monoclinic V4CrFe (C2/m); r²SCAN; nearest-neighbour bond length d(V–Cr) 2.50 Å; nearest-neighbour bond length d(V–Fe) 2.51 Å
Mg3Zn2In2 (C2/m); r²SCAN; electronic density of states at the Fermi level N(EF) 0.31 per eV per atom
orthorhombic SrAg2 (Imma); r²SCAN; ratio of absorption cross-section to particle volume for a small sphere suspended in water at wavelengths of 400 to 700 nm 30 μm²/μm³; ratio of absorption cross-section to particle volume for a small sphere suspended in water at wavelengths of 700 to 1350 nm 7.1 μm²/μm³
tetragonal YCuS2 (P-421m); r²SCAN; me* (DOS) 0.46 m_0; Nc at 300 K 7.9e+18 per cm³; CB1–CB2 separation 0.11 eV; hole effective mass mh* 1.3 m_0; valence band DOS mass 1.6 m_0; effective density of states in the valence band at 300 K 5.1e+19 per cm³
rhombohedral Y2Ag2Zn15 (R-3m); r²SCAN; electronic density of states at the Fermi level N(EF) 0.34 per eV per atom
La5Y5Sc2 (C2/m); r²SCAN; formation energy per atom 0.07 eV atom⁻¹
tetragonal Tl2AgPSe4 (I-4); r²SCAN+rVV10; silver electric field gradient (Vzz) 9.16 ×10²¹ V/m²; asymmetry parameter η of the Ag EFG tensor 0.00; phosphorus electric field gradient (Vzz) 0.196 ×10²¹ V/m²; asymmetry parameter η of the P EFG tensor 0.00; selenium electric field gradient (Vzz) 42.9 ×10²¹ V/m²; asymmetry parameter η of the Se EFG tensor 0.17
tetragonal CuMg30CrO32 (P4/mmm); r²SCAN+U; Cr quadrupolar coupling constant CQ (absolute value) 20.4 MHz; Cr NQR frequency ν_NQR (highest line) 10.2 MHz